| compound | symmetry | method | calculated band gap [eV] |
|---|---|---|---|
| orthorhombic PtZnMgO4 | Imma, orthorhombic | GW (G₀W₀@r2SCAN) | 3.02 |